DFT results

A nanosheet of CoI2 was studied in PBE+U, where its largest spin moment on one atom equals 2.574 μB.